Computed values

Cd<sub>2</sub>HgTe<sub>4</sub>Zn in Cm | DFT (PBEsol) | cell volume per atom 33 Å^3/atom
molybdenum trioxide-II in P2<sub>1</sub>/m | rev-vdW-DF2 | ΔH<sub>f</sub> -2.1 eV/atom; vs lab value: MoO3 (Pnma): formation enthalpy = -755.3 kJ/mol (298 K)
HfZr2S2Se2Te2 in C2 | PET-OMat-S (machine-learned potential) (remark: doubtful: it includes the strain energy of another functional's geometry) | ΔH<sub>mix</sub> relative to Hf<sub>3</sub>S<sub>2</sub>Se<sub>2</sub>Te<sub>2</sub> (C2) and Zr<sub>3</sub>S<sub>2</sub>Se<sub>2</sub>Te<sub>2</sub> (C2) -0.404 meV atom⁻¹
MoS<sub>4</sub>Zr in P-6m2, neutral Zr<sub>Mo</sub>, 24-atom simulation cell, with respect to the elemental phases | optB88-vdW | formation energy -1.6 eV